Computed values

Formula	Symmetry	System	Theory	Result
In6AsSb5	P-1	-	DFT-LDA	mean density of states in a window of roughly ±0.4 eV centred on EF 0.571 states/eV per atom
Sc4ZnPt7	C2	distant dopant pair	rev-vdW-DF2	mean density of states in a window of roughly ±0.4 eV centred on EF 0.348 states/eV per atom
Ba2AlSiP	P2_1/m	-	HSE12	calculated lowest direct bandgap 1.007 eV
Ga2TeS	C2/m	sheet, 2 layers	LDA (VWN)	calculated lowest direct bandgap 0.995 eV